Simulation summary

Q: What does r2SCAN meta-GGA give for orthorhombic Sc4CS (Imma)?
A: The average QTAIM charge of Sc is 1.18 e, the average QTAIM charge of C is -2.94 e and the average QTAIM charge of S is -1.80 e.

Task: estimate the r2SCAN meta-GGA result for tetragonal Ti2PdAl8 (P4/mmm).
Answer: average QTAIM charge of Ti 0.91 e, average QTAIM charge of Pd -3.66 e and average QTAIM charge of Al 0.23 e

Q: What does r2SCAN meta-GGA give for Ba3RhZn2 (Pnma)?
A: The average QTAIM charge of Ba is 1.01 e, the average QTAIM charge of Rh is -1.35 e and the average QTAIM charge of Zn is -0.83 e.

Task: estimate the r2SCAN meta-GGA result for rhombohedral Y6Se2S3 (R-3m).
Answer: average QTAIM charge of Y 1.40 e, average QTAIM charge of Se -1.59 e and average QTAIM charge of S -1.74 e

Task: estimate the r2SCAN meta-GGA result for tetragonal Cs4Cd3F10 (I4/mmm).
Answer: average QTAIM charge of Cs 0.91 e, average QTAIM charge of Cd 1.49 e and average QTAIM charge of F -0.81 e

Task: estimate the r2SCAN meta-GGA result for orthorhombic FrPd2F5 (Imma).
Answer: average QTAIM charge of Fr 0.96 e, average QTAIM charge of Pd 1.21 e and average QTAIM charge of F -0.68 e

Task: estimate the r2SCAN+U result for triclinic Fe5V14O32 (P1).
Answer: average QTAIM charge of Fe 1.75 e, average QTAIM charge of V 2.10 e and average QTAIM charge of O -1.19 e

Task: estimate the r2SCAN+rVV10 result for orthorhombic SrHBr3 (Pna21).
Answer: average QTAIM charge of Sr 1.61 e, average QTAIM charge of H 0.25 e and average QTAIM charge of Br -0.62 e

Task: estimate the r2SCAN meta-GGA result for CaAg2In4 (Pnma).
Answer: average QTAIM charge of Ca 1.38 e, average QTAIM charge of Ag -0.67 e and average QTAIM charge of In -0.01 e

Q: What does r2SCAN meta-GGA give for tetragonal GdPaRu2 (P4/mmm)?
A: The average QTAIM charge of Gd is 1.35 e, the average QTAIM charge of Pa is 1.23 e and the average QTAIM charge of Ru is -1.29 e.

Q: What does r2SCAN meta-GGA give for YAl2Ge2 (P-3m1)?
A: The average QTAIM charge of Y is 1.65 e, the average QTAIM charge of Al is 1.73 e and the average QTAIM charge of Ge is -2.55 e.

Task: estimate the r2SCAN meta-GGA result for orthorhombic VS (Cmcm).
Answer: average QTAIM charge of V 1.30 e and average QTAIM charge of S -1.30 e